Calculations on an O atom (bonded to 3 In at 2.11 to 2.18 Å) in amorphous InGaO_x (In/Ga = 2/1) (defect-free quenched configuration #7) with r²SCAN (remark: such values missed their lab check; a learned potential made the glass) yield a NQCC C_Q for ¹⁷O of 6.00 MHz and a η (EFG) of 0.63.
With r²SCAN, we obtain for an O atom (bonded to 3 In; 2.64 Å from the defect) at interstitial H (charge +1; as a hydroxyl; nearest metals In at 2.4 Å, In at 2.6 Å, In at 2.7 Å, Ga at 2.8 Å and Ga at 2.8 Å) in a-InGaZnO (In:Ga:Zn = 4:1:1) (remark: such values missed their lab check; a learned potential made the glass; includes a lasting rearrangement of the glass) a NQCC C_Q for ¹⁷O of 5.01 MHz and a η (EFG) of 0.64.
Calculations on an O atom (bonded to 3 Ga; 3.01 Å from the defect) at an O vacancy (charge 0; the missing O was bonded to 2 Ga and 1 Zn; nearest metals Ga at 1.5 Å, Ga at 1.6 Å, Zn at 1.6 Å, Zn at 3.7 Å and Ga at 3.8 Å) in amorphous GaZnO_x (Ga/Zn = 2/1) with r²SCAN (remark: such values missed their lab check; a learned potential made the glass) yield a NQCC C_Q for ¹⁷O of 4.54 MHz and a η (EFG) of 0.78.
With r²SCAN, we obtain for an O atom (bonded to 1 In and 3 Zn; 3.47 Å from the defect) at an O vacancy holding one H (charge -1; as H on metal; the missing O was bonded to 2 Ga and 1 Zn; nearest metals Ga at 1.4 Å, Zn at 1.9 Å, Ga at 2.3 Å, Ga at 3.0 Å and Zn at 3.4 Å) in amorphous-phase InGaZnO₄ (remark: such values missed their lab check; a learned potential made the glass; it may ionize in a larger cell; metals trap two of the electrons, and in HSE06 such forms are almost never as stable as charge +1) a NQCC C_Q for ¹⁷O of -2.79 MHz and a η (EFG) of 0.53.
Calculations on an O atom (bonded to 1 Ga and 3 Zn; 2.70 Å from the defect) at interstitial H (charge -1; as a hydroxyl; nearest metals Zn at 2.4 Å, Zn at 2.6 Å, Zn at 2.6 Å, Zn at 2.6 Å and Zn at 2.7 Å) in amorphous GaZnO_x (Ga/Zn = 1/2) with LAK on r²SCAN geometries (remark: such values missed their lab check; a learned potential made the glass; metals trap two of the electrons, and in HSE06 such forms are almost never as stable as charge +1; includes a lasting rearrangement of the glass) yield a NQCC C_Q for ¹⁷O of -2.02 MHz.
With HSE06 on r²SCAN geometries, we obtain for an O atom (bonded to 1 In and 3 Zn at 1.94 to 2.23 Å) in amorphous InZnO_x (In/Zn = 2/1) (defect-free quenched configuration #6) (remark: such values missed their lab check; a learned potential made the glass) a NQCC C_Q for ¹⁷O of -2.27 MHz.
Calculations on an O atom (bonded to 3 In; 3.86 Å from the defect) at interstitial H (charge +1; as a hydroxyl; nearest metals In at 2.4 Å, In at 2.4 Å, Ga at 2.4 Å, Zn at 2.6 Å and Zn at 3.2 Å) in a-InGaZnO (In:Ga:Zn = 3:1:2) with HSE06 on r²SCAN geometries (remark: such values missed their lab check; a learned potential made the glass) yield a NQCC C_Q for ¹⁷O of 4.44 MHz.
With HSE06 on r²SCAN geometries, we obtain for an O atom (bonded to 2 In and 2 Zn at 1.92 to 2.41 Å) in a-InGaZnO (In:Ga:Zn = 2:1:3) (defect-free quenched configuration #3) (remark: such values missed their lab check; a learned potential made the glass) a NQCC C_Q for ¹⁷O of -4.27 MHz.
With LAK on r²SCAN geometries, we obtain for an O atom (bonded to 3 Ga; to 4 Ga without the defect; 2.50 Å from the defect) at interstitial H (charge -1; as a hydroxyl; nearest metals Ga at 2.5 Å, Ga at 2.5 Å, Ga at 2.6 Å, Ga at 2.6 Å and Ga at 3.0 Å) in amorphous InGaO_x (In/Ga = 1/5) (remark: such values missed their lab check; a learned potential made the glass; metals trap two of the electrons, and in HSE06 such forms are almost never as stable as charge +1) a NQCC C_Q for ¹⁷O of 4.24 MHz.
With HSE06 on r²SCAN geometries, we obtain for an O atom (bonded to 2 In and 1 Ga at 1.86 to 2.14 Å) in amorphous In-Ga oxide (In:Ga = 3:1) (defect-free, quenched sample 8) (remark: such values missed their lab check; a learned potential made the glass) a NQCC C_Q for ¹⁷O of 5.33 MHz.
Calculations on an O atom (bonded to 2 Ga and 1 Zn; to 3 Ga without the defect; 4.00 Å from the defect) at an O vacancy (charge 0; the missing O was bonded to 1 In, 1 Ga and 1 Zn; nearest metals In at 2.3 Å, Zn at 2.3 Å, Ga at 2.6 Å, Ga at 2.6 Å and Zn at 3.2 Å) in a-InGaZnO (In:Ga:Zn = 1:4:1) with HSE06 on r²SCAN geometries (remark: such values missed their lab check; a learned potential made the glass; it may ionize in a larger cell; includes a lasting rearrangement of the glass) yield a NQCC C_Q for ¹⁷O of 5.48 MHz.
With r²SCAN, we obtain for an O atom (bonded to 2 In and 2 Zn; 2.95 Å from the defect) at interstitial H (charge -1; as H on metal; nearest metals Zn at 1.6 Å, In at 2.2 Å, Zn at 2.4 Å, Zn at 3.1 Å and In at 3.3 Å) in amorphous In-Zn oxide (In:Zn = 1:2) (remark: such values missed their lab check; a learned potential made the glass; usually not the lowest form at this charge) a NQCC C_Q for ¹⁷O of -2.60 MHz and a η (EFG) of 0.57.
With r²SCAN, we obtain for an O atom (bonded to 1 In and 3 Zn; 3.65 Å from the defect) at an O vacancy holding one H (charge +1; as H on metal; the missing O was bonded to 2 In and 1 Ga; nearest metals Ga at 1.8 Å, In at 2.5 Å, In at 2.5 Å, Zn at 3.2 Å and In at 3.6 Å) in a-InGaZnO (In:Ga:Zn = 5:1:6) (remark: such values missed their lab check; a learned potential made the glass) a NQCC C_Q for ¹⁷O of 3.06 MHz and a η (EFG) of 0.83.
With HSE06 on r²SCAN geometries, we obtain for an O atom (bonded to 3 Ga; 3.39 Å from the defect) at an O vacancy holding one H (charge -1; as H on metal; the missing O was bonded to 3 Ga; nearest metals Ga at 1.8 Å, Ga at 1.8 Å, Ga at 2.5 Å, Ga at 3.4 Å and Ga at 3.7 Å) in amorphous GaZnO_x (Ga/Zn = 5/1) (remark: such values missed their lab check; a learned potential made the glass; metals trap two of the electrons) a NQCC C_Q for ¹⁷O of 4.81 MHz.
With HSE06 on r²SCAN geometries, we obtain for an O atom (bonded to 1 Ga and 2 Zn; 2.73 Å from the defect) at an O vacancy holding two H (charge +2; as one H on metal and a hydroxyl; the missing O was bonded to 2 In and 1 Ga; nearest metals Ga at 1.8 Å, In at 2.1 Å, In at 2.5 Å, Ga at 2.9 Å and Zn at 3.1 Å) in a-InGaZnO (In:Ga:Zn = 2:3:1) (remark: such values missed their lab check; a learned potential made the glass) a NQCC C_Q for ¹⁷O of 5.86 MHz.
With r²SCAN, we obtain for an O atom (bonded to 3 In; 3.03 Å from the defect) at an O vacancy (charge 0; the missing O was bonded to 2 In and 2 Ga; nearest metals In at 2.0 Å, Ga at 2.0 Å, Ga at 2.4 Å, In at 2.9 Å and In at 3.4 Å) in amorphous InGaO_x (In/Ga = 1/1) (remark: such values missed their lab check; a learned potential made the glass) a NQCC C_Q for ¹⁷O of 4.38 MHz and a η (EFG) of 0.57.
With HSE06 on r²SCAN geometries, we obtain for an O atom (bonded to 1 In and 2 Ga; 3.94 Å from the defect) at an O vacancy holding one H (charge +1; as H on metal; the missing O was bonded to 3 Ga; nearest metals Ga at 1.9 Å, Ga at 1.9 Å, Ga at 2.6 Å, In at 3.2 Å and Ga at 3.3 Å) in amorphous InGaO_x (In/Ga = 1/2) (remark: such values missed their lab check; a learned potential made the glass) a NQCC C_Q for ¹⁷O of 5.83 MHz.
Calculations on an O atom (bonded to 4 In; 3.62 Å from the defect) at interstitial H (charge +1; as a hydroxyl; nearest metals In at 2.4 Å, In at 2.6 Å, In at 2.7 Å, In at 2.9 Å and In at 3.0 Å) in amorphous-phase In₂O₃ with HSE06 on r²SCAN geometries (remark: such values missed their lab check; a learned potential made the glass) yield a NQCC C_Q for ¹⁷O of 2.81 MHz.
With HSE06 on r²SCAN geometries, we obtain for an O atom (bonded to 2 Ga and 1 Zn at 1.84 to 1.95 Å) in amorphous GaZnO_x (Ga/Zn = 1/1) (defect-free quenched configuration #5) (remark: such values missed their lab check; a learned potential made the glass) a NQCC C_Q for ¹⁷O of 6.67 MHz.
Calculations on an O atom (neighbours Ga at 1.91 Å (which has 5 O), Zn at 1.93 Å (4 O), Zn at 2.05 Å (4 O), Zn at 2.08 Å (4 O); 2.76 Å from the defect) at interstitial H (charge -1; as H on metal; nearest metals Zn at 1.6 Å, Ga at 2.6 Å, Zn at 2.7 Å, Zn at 3.0 Å and Ga at 3.0 Å) in amorphous Ga-Zn oxide (Ga:Zn = 1:5) with HSE06 on r²SCAN geometries (remark: such values missed their lab check; a learned potential made the glass; usually not the lowest form at this charge; includes a lasting rearrangement of the glass; the sign means little, as η is near 1) yield a NQCC C_Q for ¹⁷O of 2.25 MHz and a η (EFG) of 1.
With LAK on r²SCAN geometries, we obtain for an O atom (bonded to 3 In and 1 Zn; 3.83 Å from the defect) at interstitial H (charge +1; as a hydroxyl; nearest metals Zn at 2.3 Å, Zn at 2.4 Å, In at 2.6 Å, In at 2.8 Å and In at 2.9 Å) in amorphous InZnO_x (In/Zn = 1/3) (remark: such values missed their lab check; a learned potential made the glass) a NQCC C_Q for ¹⁷O of 2.15 MHz.
Calculations on an O atom (bonded to 3 In; 2.66 Å from the defect) at an O vacancy with one H 3.0 Å away (charge -1; as H on metal; the missing O was bonded to 1 Ga and 2 Zn; the metals nearest to the vacant site are Ga at 1.6 Å, Zn at 1.7 Å, Zn at 2.0 Å, Zn at 3.0 Å and Zn at 3.2 Å) in a-InGaZnO (In:Ga:Zn = 5:1:3) with LAK on r²SCAN geometries (remark: such values missed their lab check; a learned potential made the glass; it may ionize in a larger cell; metals trap two of the electrons, and in HSE06 such forms are almost never as stable as charge +1) yield a NQCC C_Q for ¹⁷O of 4.40 MHz.
Calculations on an O atom (bonded to 2 In and 1 Ga; to 3 In and 1 Ga without the defect; 3.84 Å from the defect) at an O vacancy (charge +2; the missing O was bonded to 2 In, 1 Ga and 1 Zn; nearest metals In at 2.3 Å, In at 2.3 Å, Ga at 2.3 Å, Zn at 2.4 Å and Ga at 3.6 Å) in a-InGaZnO (In:Ga:Zn = 3:2:1) with HSE06 on r²SCAN geometries (remark: such values missed their lab check; a learned potential made the glass; includes a lasting rearrangement of the glass) yield a NQCC C_Q for ¹⁷O of 4.07 MHz.
Calculations on an O atom (bonded to 3 Ga; 2.70 Å from the defect) at an O vacancy holding one H (charge +1; as H on metal; the missing O was bonded to 3 Ga; nearest metals Ga at 1.8 Å, Ga at 2.2 Å, Ga at 2.3 Å, Ga at 3.1 Å and Ga at 3.6 Å) in amorphous-phase Ga₂O₃ with LAK on r²SCAN geometries (remark: such values missed their lab check; a learned potential made the glass) yield a NQCC C_Q for ¹⁷O of 4.33 MHz.